We ran optB88-vdW//rev-vdW-DF2 on PtSi(100) [Pnma] (outer planes as cut: Pt/Pt/Si/Si at depths of 0.0/0.1/1.0/1.9 Å, axes: 5.7 × 3.6 × 6.0 Å) (remark: not checked against measurements) and found that its surface energy (at mid-range chemical potentials) is 1.74 J/m2.

When a Pca2_1 ZrO2 (011) slab in vacuum (8 cation layers) (polar axis c, with 1 HF taken up on each face per 38 Å² cell) is calculated with one-shot HSE06 on r2SCAN+rVV10 orbitals and geometries (remark: not checked against measurements; it may have no barrier to the lower form; sensitive to the arrangement of H; only metastable; the k-mesh can miss a band edge), the electron affinity (from the bulk band edge, polarization's positive face) is 2.17 eV and the electron affinity (from the bulk band edge, polarization's negative face) is 3.97 eV.